First-principles data

Crystal	Space group	Case	Functional	Result
KCaScF6	P-6	-	DFT (r2SCAN)	softest optical mode frequency at q = 0 (negative if unstable) 81.82 cm-1; orientationally averaged electronic relative permittivity ε$_r$,∞ 2.460; mean long-wavelength refractive index 1.569; optical anisotropy Δn (n$_e$ − n$_o$) 0.034
ZnCa$_2$O$_3$	Cmc2$_1$	-	DFT (PBEsol)	softest optical mode frequency at q = 0 (negative if unstable) 122.7 cm-1; orientationally averaged electronic relative permittivity ε$_r$,∞ 3.708; lattice thermal conductivity at 300 K, averaged over x, y and z 10.58 W/(m·K); average κ$_L$ at 300 K (isotopically pure) 10.76 W/(m·K); mean long-wavelength refractive index 1.926
Mg5SSe4	I4/mmm	+1.5% biaxial strain in the (001) plane, other dimensions held	DFT (PBEsol)	softest optical mode frequency at q = 0 (negative if unstable) 63.62 cm-1; orientationally averaged electronic relative permittivity ε$_r$,∞ 6.423; mean long-wavelength refractive index 2.534; optical anisotropy Δn (n$_e$ − n$_o$) -0.018
BeCu2GeS4	I-42m	-	DFT (LDA)	softest optical mode frequency at q = 0 (negative if unstable) 103.9 cm-1
W$_2$Ta$_2$CN$_3$	Pm	-	MACE-MPA-0 (machine-learned potential)	softest optical mode frequency at q = 0 (negative if unstable) 102.0 cm-1
epsilon1-Cu$_3$Ge	Pmmn	-1% strain applied along the [001] axis	DFT (r2SCAN)	softest optical mode frequency at q = 0 (negative if unstable) 107.0 cm-1
Pt$_3$SeS$_5$	R3	-	optB88-vdW	softest optical mode frequency at q = 0 (negative if unstable) 108.0 cm-1
AuPtLa$_2$	R3m	-	hybrid DFT (HSE06)	softest optical mode frequency at q = 0 (negative if unstable) 65.72 cm-1
Pd$_4$NiCoFe$_2$P$_4$	I-42m	+6.75% [100]/[001] shear strain	MACE-MPA-0 (machine-learned potential)	softest optical mode frequency at q = 0 (negative if unstable) 66.59 cm-1
ordered Ca$_2$MgSb$_{0.5}$As$_{0.5}$Bi	Cm	-	DFT (r2SCAN)	softest optical mode frequency at q = 0 (negative if unstable) 51.00 cm-1
Sc$_2$GeSe	R-3m	+3.38% [0001]/[1-100] shear strain	DFT (PBEsol)	softest optical mode frequency at q = 0 (negative if unstable) 146.6 cm-1
Pd$_2$Nb$_5$Hf	Immm	-	DFT (PBEsol)	softest optical mode frequency at q = 0 (negative if unstable) 65.11 cm-1